Calculated properties

r2SCAN meta-GGA predicts that sodium tetrahydridogallate (NaGaH4) (Cmcm) has a H2 release energy of 0.19 eV per molecule and a mass loss as H2 in the first decomposition step of 2.08 %.